First-principles data

DD-RSH-CAM run on Al8SbAs7 in F-43m, interstitial Mo, an ordered alloy finished: nearest-neighbour distance dNN of Mo (neighbour: Al), charge +2 = 2.63 Å, nearest-neighbour distance dNN of Mo (neighbour: Al), charge +1 = 2.57 Å, nearest-neighbour distance dNN of Mo (neighbour: Al), charge 0 = 2.56 Å